DFT results

[HSE06 hybrid DFT] monoclinic Cu2GeS3 (space group Cc): mean atomic volume = 18.6 Å3/atom
[r2SCAN+U] NaCrV4O12 (space group C2/c): mean atomic volume = 11.2 Å3/atom
[r2SCAN meta-GGA] Mg9PdSi10P20 (space group I-4): mean atomic volume = 20.6 Å3/atom
[HSE06 hybrid DFT] rhombohedral B2LaO6Sc (space group No. 148): mean atomic volume = 11.8 Å3/atom